| formula | space group | system | method | remark | result | measured |
|---|---|---|---|---|---|---|
| trigonal ZrAlN2 | P-3m1 | - | LDA | - | density of electronic states g(E) within roughly 0.2 eV on either side of the Fermi level 0.246 states/eV per atom; average electron speed at the Fermi level 6.944 10⁵ m/s | - |
| t-Te | - | - | GGA-PBEsol | - | bulk modulus B_0 37 GPa | bulk modulus = 23 GPa (measurement temperature between 1 and 300 K) |
| gamma-HAlO2 | Cmc21 | (010) in-plane biaxial strain of -0.8% | HSE06@PBE | - | theoretical band gap E_g 7.26 eV | - |
| TiCu | P-6m2 | at 4.5 GPa | GGA-PBEsol | - | theoretical band gap E_g 0.00 eV | - |
| trigonal Ga2AlB3N6 | P3m1 | - | PET-OMat-S (machine-learned potential) | - | C44 121.2 GPa | - |
| orthorhombic W2B | Pbcn | in the W2C lattice | AM05 | - | theoretical band gap E_g 0.00 eV | unstrained W2B (I4/mcm): band gap = 0 eV (a metal, no gap) |
| WHfSi2 | Pmc21 | - | GGA-PBEsol | - | density of electronic states g(E) within roughly 0.2 eV on either side of the Fermi level 0.601 states/eV per atom | - |
| hexagonal WO3 | P6/mmm | +3% axial strain along [1-100] at fixed cross-section | GGA-PBEsol | - | average nearest-neighbor distance ⟨d_NN⟩ 1.916 Å; shortest O–neighbor distance in the first coordination shell 1.904 Å; longest O bond length in the first coordination shell 1.942 Å | - |
| orthorhombic ordered GaP0.25Sb0.75 | Amm2 | - | GGA-PBE | - | atomic volume 27.6 Å³ per atom | - |
| hexagonal GdNi2Si3 | P6/mmm | - | GGA-PBE | - | density of electronic states g(E) within roughly 0.2 eV on either side of the Fermi level 0.463 states/eV per atom; spin polarization ratio near the Fermi energy -18.93 %; largest atomic spin magnetic moment 6.907 μ_B | - |
| trigonal InScO3 | P3m1 | (11-20) in-plane biaxial strain of -2.4% | GGA-PBEsol | - | m_e* 0.36 m_0 | - |
| rhombohedral ordered In0.6Ga0.4P | R3m | (0001) in-plane biaxial strain of -4.5% | GGA-PBEsol | - | a-axis lattice constant 3.849 Å; unit cell dimension c 50.85 Å; crystal density 4.876 g/cm^3; average nearest-neighbor distance ⟨d_NN⟩ 2.389 Å; shortest In–neighbor distance in the first coordination shell 2.456 Å; longest In bond length in the first coordination shell 2.529 Å | - |
| zinc-blende ZnSe | F-43m | (001) in-plane biaxial strain of -2% | PET-OMat-S+D3(BJ) (machine-learned potential) | - | energy relative to the unstrained structure 4.412 meV atom⁻¹; average in-plane stress (tensile positive) -1.591 GPa | - |
| cubic ordered Ge0.125Si0.875 | P-43m | - | GGA-PBE | - | frequency of the lowest Γ-point optical mode (negative values denote imaginary frequencies) 118.5 cm-1 | - |
| rhombohedral CaSc2HfO6 | R32 | - | SevenNet-l3i5 (machine-learned potential) | without LO-TO splitting | highest Γ-point phonon frequency 687 cm-1 | - |
| monoclinic YLuSi2O7 | C2 | uniaxially strained by -0.8% along [001] | r²SCAN | - | theoretical band gap E_g 5.32 eV | - |